Computed values

When Sr$_{5}$Ta$_{4}$O$_{15}$ (strontium tantalum oxide) (space group P$\bar{3}$c1, trigonal) is calculated with derived from HSE06, and from the study of self-trapping (r2SCAN, with the carrier's self-interaction removed), with any spin-orbit correction, the calculated bandgap with any SOC correction, minus the depth of the electron polaron level is 3.90 eV.